First-principles data

* SiO2 on (1-100) 4H-SiC, Si atom (bonded to 3 C at 1.99 to 2.00 Å; 0.0 Å from the defect's centre; at the interface) at a Si dangling bond (backed by three C) (charge -1; at the interface) in a stack: PBEsol ΔSCF on HSE06 geometries (remark: atoms' shifts narrowly missed their lab check; one small model of the interface; the frozen core made Si's shifts 12% too large in test molecules) ΔBE (Si 2p, same atom, with defect minus without) -1.88 eV, initial-state contribution to the Si 2p core-level shift relative to the same atom without the defect -1.52 eV, core-hole screening contribution to the Si 2p shift with respect to the same atom in the absence of the defect -0.36 eV
* zircon-type HfSiO4, Si-on-Hf antisite defect neighboring a Si-on-Hf antisite defect (Si_Hf–Si_Hf), charge 0, atom: Si with 5 O at 1.69 to 1.88 Å, part of the defect: HSE06 ΔSCF on r2SCAN geometries (remark: such values missed their lab check; the frozen core may make Si's shifts 10 to 20% too large) Si 2p core-level shift relative to the perfect crystal 1.90 eV